1T-TiTe2 (P-3m1), +0.5% uniaxial strain along [1-100] | HSE06+D3(BJ) | lowest zone-centre optic mode frequency (negative when imaginary) 113.4 cm-1